Simulation summary

NaYSSe (space group R3m, #160)
functional: optB88-vdW
calculated bandgap: 2.00 eV

PrSeCl (space group P4/nmm, #129)
functional: HSE
calculated bandgap: 1.43 eV

URhSb (space group F-43m)
functional: HSE
calculated bandgap: 0.00 eV

Ba2Ag4CuGe3 (space group P-4m2, #115), (001)-plane biaxial strain: +1.5%
functional: SCAN
calculated bandgap: 0.00 eV

AgH4C2N3S2 (space group P21/c, #14)
functional: revPBE0
calculated bandgap: 4.54 eV

monoclinic Ga2S3 (space group Cc), +1.2% biaxial strain in the (001) plane
functional: HSE
calculated bandgap: 2.97 eV
observed: unstrained Ga2S3 (Cc): band gap 3.2 eV

SrMg2Ag4 (space group I4/mmm), +3% uniaxial strain along [110]
functional: HSE
calculated bandgap: 0.00 eV

rhombohedral BiAlO3, uniaxial [11-20] strain of +2.4%
functional: HSE
calculated bandgap: 4.02 eV